{"compound": "HoCu3Mn4O12", "space_group": "Im-3", "method": "r2SCAN+U", "remark": "4f levels left out", "net magnetic moment excluding 4f moments [μB per formula unit]": 10.00, "magnetization μ₀M without 4f moments [T]": 0.61, "percentage spin polarisation at EF without 4f moments": 100}
{"compound": "Pr6CoBr10", "space_group": "P-1", "method": "r2SCAN+rVV10", "net magnetic moment excluding 4f moments [μB per formula unit]": 0.00}
{"compound": "monoclinic Br7 Tb6", "space_group": "#12", "method": "r2SCAN+rVV10", "net magnetic moment excluding 4f moments [μB per formula unit]": 0.00}
{"compound": "BaNd2CoO5", "space_group": "Immm", "method": "r2SCAN+U", "net magnetic moment excluding 4f moments [μB per formula unit]": 0.00}
{"compound": "hexagonal Cu9 Mn3 P7 Tb2", "space_group": "#174", "method": "r2SCAN", "net magnetic moment excluding 4f moments [μB per formula unit]": 4.83, "magnetization μ₀M without 4f moments [T]": 0.19, "percentage spin polarisation at EF without 4f moments": -1}
{"compound": "BaSm2NiO5", "space_group": "Immm", "method": "r2SCAN+U", "net magnetic moment excluding 4f moments [μB per formula unit]": 0.00}
{"compound": "orthorhombic Cu2 Ho2 O5", "space_group": "#33", "method": "r2SCAN", "net magnetic moment excluding 4f moments [μB per formula unit]": 0.00}
{"compound": "Rb2NdPuO6", "space_group": "Fm-3m", "method": "r2SCAN", "net magnetic moment excluding 4f moments [μB per formula unit]": 0.00}
{"compound": "tetragonal Sm3Cu2CmO8", "space_group": "#99", "method": "r2SCAN", "net magnetic moment excluding 4f moments [μB per formula unit]": 0.00}
{"compound": "tetragonal Co1 Si1 Tb1", "space_group": "#129", "method": "r2SCAN", "net magnetic moment excluding 4f moments [μB per formula unit]": 0.00}
{"compound": "tetragonal Co9 Er1 Si2", "space_group": "#141", "method": "r2SCAN", "net magnetic moment excluding 4f moments [μB per formula unit]": 12.58, "magnetization μ₀M without 4f moments [T]": 1.01, "percentage spin polarisation at EF without 4f moments": -47}
{"compound": "cubic C18 Mn13 Tm10", "space_group": "#217", "method": "r2SCAN", "net magnetic moment excluding 4f moments [μB per formula unit]": 0.00}
{"compound": "NdMn2Si2", "space_group": "I4/mmm", "method": "r2SCAN", "net magnetic moment excluding 4f moments [μB per formula unit]": 0.00}
{"compound": "orthorhombic Mn2 O5 Pr1", "space_group": "#55", "method": "r2SCAN+U", "net magnetic moment excluding 4f moments [μB per formula unit]": 0.00}
{"compound": "cubic Ga2 Ni6 Pr3", "space_group": "#229", "method": "r2SCAN", "net magnetic moment excluding 4f moments [μB per formula unit]": 0.49, "magnetization μ₀M without 4f moments [T]": 0.031, "percentage spin polarisation at EF without 4f moments": 13}
{"compound": "hexagonal Co12 Nd2 P7", "space_group": "#174", "method": "r2SCAN", "net magnetic moment excluding 4f moments [μB per formula unit]": 9.36, "magnetization μ₀M without 4f moments [T]": 0.42, "percentage spin polarisation at EF without 4f moments": 76}